{"formula": "Cs₂PbZn₂S₄", "sg": "C2/m", "case": "tellurium atom occupying a sulfur lattice site (3-fold site), 1 in 12", "xc": "MACE-MPA-0 (machine-learned potential)", "ΔE_sub [eV]": 0.50}